First-principles data

We ran r2SCAN on the recoil ejection of SiHCl from the surface of pristine Si(100) in the p(2×2) buckled-dimer reconstruction after an uptake of 5.1 HCl nm⁻² (center-of-mass impulse on SiHCl along the outward normal, with its Si atom 1.93 Å below the highest atom and 2 Si-Si bonds to the substrate, cell area 1.18 nm², T = 0 K) and found that its mean length of its Si-Si bonds to the surface (before the kick) is 2.35 Å, its Si-H bond length within the group (before the kick) is 1.48 Å, its Si-Cl bond length within the group (before the kick) is 2.06 Å and its summed Bader atomic charges of the moiety before the momentum kick is -0.04 e.